Simulation summary

We ran r²SCAN+rVV10 on the (230) surface of Ag2HgGeSe3S (space group Pmn21) and found that its surface formation energy is 0.35 J/m².
When the (210) surface plane of orthorhombic strontium gallium phosphide SrGaP (space group Pnma) is calculated with r²SCAN, the surface formation energy is 0.69 J/m².
When the (100) surface plane of triclinic mercury zirconium sulfide HgZrS2 (space group P-1) is calculated with r²SCAN+rVV10, the surface formation energy is 0.20 J/m².
We ran r²SCAN on the (101) surface plane of tetragonal ordered Sr0.75Ca0.25TiO3 (space group P4/mmm) and found that its surface formation energy is 1.29 J/m².
When the (010) surface plane of B33 HfNi (without spin polarization) is calculated with r²SCAN, the surface formation energy is 1.81 J/m².
We ran r²SCAN on the (110) surface plane of triclinic thallium copper gallium oxide TlCu7Ga8O16 (space group P1) (remark: may be polar) and found that its surface formation energy is 0.78 J/m².
When the (0001) surface plane of ilmenite-type ZnTiO3 is calculated with r²SCAN+rVV10, the surface formation energy is 0.95 J/m².
We ran r²SCAN on the (015) surface of Sr2NiGa (space group Amm2) (no spin) and found that its surface formation energy is 0.55 J/m².
When the (101) surface of ErAgTe2 (space group P-421m) is calculated with r²SCAN, the surface formation energy is 0.49 J/m².
We ran r²SCAN on the (100) surface plane of cubic scandium rhodium antimonide ScRhSb (space group F-43m) and found that its surface formation energy is 1.29 J/m².
We ran r²SCAN on the (112) surface plane of tetragonal Zn8PbGe3Si4P16 (space group I-4) and found that its surface formation energy is 0.98 J/m².
When the (11-1) surface plane of monoclinic zinc rhodium tungsten nitride Zn17RhW18N36 (space group C2/m) is calculated with r²SCAN (remark: perhaps lowered by a distortion), the surface formation energy is 1.98 J/m².